Simulation summary

The reaction O-VOCl2* + H2O → O-VOCl(OH)* + HCl (co-reactant's ligand exchange; following O-H* + VOCl3 → O-VOCl2* + HCl; the grafted V is bonded to one O of the surface) on α-cristobalite SiO<sub>2</sub>(101) with single silanols (one OH per surface Si) at 4.9 per nm² (1.63 nm² cell) was studied in r²SCAN+rVV10, where its d(V–O) at the TS (bond formed) equals 1.84 Å, its d(H–O) at the TS (bond formed) equals 1.06 Å, its d(H–Cl) at the TS (bond formed) equals 1.56 Å, its R(O-H) in the transition-state geometry, shorter of the two bonds broken equals 1.20 Å, its transition-state interatomic distance of the O–H bond broken in the reaction, larger of two values equals 1.41 Å and its d(V–Cl) at the TS (bond cleaved) equals 2.94 Å.

Within binary-encounter-Bethe (BEB) theory on Hartree-Fock orbitals with an ωB97M-V threshold, gaseous In(CH2Ph)Cl2 (name: (benzyl)dichloroindium) (remark: not checked against measurements) is found to have a peak value of the total electron ionisation cross-section Q<sub>ion</sub> of 24.1 Å² and an electron impact energy at maximum σ<sub>ion</sub> of 74 eV.

Within r²SCAN+rVV10, the reaction Ge-H* + AlMe2(OiPr) → Ge-AlMe(OiPr)* + CH4 (ligand exchange on a hydrogen-ended surface) on Ge(100)-2×1 with both atoms of every dimer capped by a single H (1.28 nm² cell) is found to have a d(Al-Ge) of the new bond, product of 2.46 Å.

the gas-phase reaction Zr(NMe2)(OH)3 → Zr(NMe2)(OH)2 + OH was studied in a collision-limit estimate on r²SCAN-D4//PBE0-D3(BJ) (remark: not checked against measurements), where its log10 of an upper bound on the high-pressure rate constant in s⁻¹ at 200 °C equals -38.5, its log10 of an upper bound on the high-pressure rate constant in s⁻¹ at 300 °C equals -28.9 and its log10 of an upper bound on the high-pressure rate constant in s⁻¹ at 400 °C equals -22.1.